DFT results

1. the gas-phase reaction In(NH2)3 → In(NH2)2 + NH2: PBE0-D3(BJ) r(In-N), leaving ligand, reactant geometry 2.026 Å, cumulative Wiberg-Mayer bond order of the leaving ligand to the remaining fragment 0.90, relaxed force constant (1/compliance constant) of the scissile bond 240 N/m, Bader fragment charge of the leaving ligand before dissociation -0.53 e, electronic dissociation energy to unrelaxed fragments 307 kJ/mol
2. amorphous indium-gallium oxide (1:1 In:Ga), In atom (neighbours O at 2.12, 2.19, 2.20 and 2.33 Å; nearest metal Ga at 3.12 Å; 1.99 Å from the defect) with the most spin in its sphere at an O vacancy (charge +1; the missing O was bonded to 2 In and 1 Ga; nearest metals In at 2.0 Å, In at 3.0 Å, Ga at 3.1 Å, Ga at 3.2 Å and Ga at 3.3 Å): r²SCAN (remark: not checked against measurements; a learned potential made the glass; this method's Ga and In couplings were 30 to 70% too small in two measured radicals; the isotropic part lacks core polarization; this form is never the stable one in HSE06) isotropic hyperfine parameter a for In-115 7301 MHz, ¹¹⁵In A-tensor principal value (smallest by absolute value) 7207 MHz, principal hyperfine parameter Aii of ¹¹⁵In (second largest in magnitude) 7215 MHz, largest-magnitude principal value of the ¹¹⁵In hyperfine tensor 7482 MHz
3. Ag in place of one Mo atom 0.7 Å below the stepped Mo(321) surface: RPBE on rescaled rev-vdW-DF2 geometries (remark: the same calculation in rev-vdW-DF2 missed its lab check on pure metals) substitution energy E_sub (Ag on the Mo site, elemental solid reference states) 0.42 eV, seg. energy (ref. like site at depth 4.0 Å, negative favors this site) -1.50 eV
4. HCl adsorbed on Co(0001) precovered with 1 ML H in fcc hollows, coverage 1.19 per nm², intact: r²SCAN+rVV10 shortest nonbonded H···Co distance between adsorbate H and surface Co 3.01 Å, largest change in Cl-H bond length on adsorption 0.007 Å